Simulation summary

Q: What does r2SCAN give for Y3ZrRh4 (space group P4/mmm) (+2% biaxial strain in the (001) plane)?
A: The atomic volume is 19.8 A^3/atom.

Q: What does HSE06 give for Pb2ScBiO6 (space group Fm-3m)?
A: The atomic volume is 14.1 A^3/atom.

Task: estimate the rMS-RPBEl result for AlGa4NP4 (space group R3m) (-1.5% biaxial strain in the (0001) plane).
Answer: atomic volume 18.1 A^3/atom

Q: What does OFR2 give for Ba2Pt2Pd2As3 (space group I-4m2)?
A: The atomic volume is 21.6 A^3/atom.

Task: estimate the MS-B86bl result for MgTl2Se4 (space group P-42m).
Answer: atomic volume 31.0 A^3/atom

Q: What does r2SCAN give for AuCd4 (space group I4/m)?
A: The atomic volume is 20.1 A^3/atom.

Q: What does r2SCAN give for InCuO (space group P21/m)?
A: The atomic volume is 17.1 A^3/atom.

Q: What does BEEF-vdW give for BaNi2Sb2 (space group I4/mmm)?
A: The atomic volume is 23.5 A^3/atom.

Q: What does rev-vdW-DF2 give for VPt3Se6Te2 (space group P3m1) (+1% uniaxial strain along [11-20])?
A: The atomic volume is 21.9 A^3/atom.

Task: estimate the r2SCAN result for HfSnPt2S8 (space group C2/m) (C2/m order with 67% unlike pairs).
Answer: atomic volume 21.7 A^3/atom

Q: What does PBEsol give for ZrTiNbSb (space group I4/mmm)?
A: The atomic volume is 19.0 A^3/atom.

Q: What does r²SCAN+D3(BJ)+SOC give for pyrite PtN2 (+1.6% biaxial strain in the (001) plane)?
A: The atomic volume is 9.5 A^3/atom.

Q: What does PBEsol give for ordered MgZnHf0.5Ti0.5Ir (space group P-4m2)?
A: The atomic volume is 15.6 A^3/atom.

Task: estimate the PBEsol result for BaMg2AgSi (space group I4mm) (+3% biaxial strain in the (001) plane).
Answer: atomic volume 25.1 A^3/atom

Q: What does LDA give for Pb2SnS3 (space group Pmmn) (+1% biaxial strain in the (001) plane)?
A: The atomic volume is 25.2 A^3/atom.

Q: What does LDA give for SiBiSe3 (space group R-3)?
A: The atomic volume is 25.7 A^3/atom.

Task: estimate the r2SCAN result for HfAgZn6 (space group P4/mmm).
Answer: atomic volume 15.4 A^3/atom

Q: What does PBEsol give for sigma-Ta2Al (space group P42/mnm)?
A: The atomic volume is 16.7 A^3/atom.

Q: What does PBEsol give for Ba2Ag4InSn3 (space group P-4m2)?
A: The atomic volume is 25.8 A^3/atom.

Q: What does r2SCAN give for Ti2Ni2SiGe (space group P21/m)?
A: The atomic volume is 13.3 A^3/atom.

Q: What does r2SCAN give for Cs2InBiBr6 (space group Fm-3m) (+1% biaxial strain in the (001) plane)?
A: The atomic volume is 41.9 A^3/atom.

Task: estimate the PET-OMat-S (machine-learned potential) result for LaY3As4 (space group Cmmm).
Answer: atomic volume 26.0 A^3/atom

Task: estimate the PET-OMAD-S (machine-learned potential) result for Zn5HgS6 (space group P1).
Answer: atomic volume 18.1 A^3/atom

Task: estimate the rMS-RPBEl result for SmNi3B2 (space group P6/mmm).
Answer: atomic volume 11.3 A^3/atom